Computed values

RhAcH6 [R-3m] by sX-LDA → calculated electronic band gap 2.74 eV
NaK2H2F [Cm], -1.2% biaxial strain in the (001) plane by GW (G₀W₀@r2SCAN) → calculated electronic band gap 6.26 eV
Sc2As [P4/nmm] by PBEsol → calculated electronic band gap 0.00 eV
Pt5Mo [Cmmm] by r2SCAN-L → calculated electronic band gap 0.00 eV
AlScN2 [I4_1/amd], +0.75% biaxial strain in the (001) plane by LDA → calculated electronic band gap 0.84 eV
RhScGe [P-62m] by HISS → calculated electronic band gap 0.00 eV
Sc2SiGeSe6 [R3] by DD-RSH-CAM → calculated electronic band gap 2.19 eV
BiRhCl6 [C2] by LDA → calculated electronic band gap 1.18 eV
CsSrBiBr6 [P312], -0.8% biaxial strain in the (11-20) plane by r2SCAN+D4 → calculated electronic band gap 4.02 eV
I8BrCl3 [P1] by HSE06+D3(BJ) → calculated electronic band gap 2.21 eV
NiIrZrLi [F-43m] by r²SCAN → calculated electronic band gap 0.00 eV
Ca4AsSbO [I4mm] by HSE12s → calculated electronic band gap 1.83 eV